Simulation summary

formula	symmetry	theory	result	measured
CsNi2F6	Fd-3m	r2SCAN+U	shear modulus G 34 GPa; E 87 GPa	-
trigonal Si3Te2S	No. 164	r2SCAN+rVV10	calculated energy band gap 0.0 eV	-
β-silicon nitride	-	HSE06	calculated energy band gap 5.8 eV	Si3N4 (amorphous): band gap 5.0 eV (stoichiometric)
hexagonal Ti7Ni3	No. 186	r²SCAN	volume 16 Å³/atom	-
orthorhombic Ca3Zn2Ge3	No. 63	r2SCAN, from the elastic constants	longitudinal sound velocity vl (polycrystalline average) 5.01 km/s; shear-wave speed in the polycrystal 3.04 km/s; Debye temperature (TD) derived from the elastic tensor 359 K	-
Cs2GeCl6	Fm-3m	r2SCAN+rVV10	density 3.50 g/cm3; energy relative to the most stable decomposition products -62 meV per atom; cohesive energy of the solid 3.24 eV/atom	density 3.45 g/cm³ ((NH4)2PtCl6 type, single crystal)
tetragonal Y2Zr8O19	No. 115	r²SCAN	ΔHf -3.7 eV/atom	-
orthorhombic Zr3ZnO	No. 63	r²SCAN	density 6.96 g/cm3; cohesive energy of the solid 5.61 eV/atom; DOS at the Fermi level 0.625 per eV per atom	-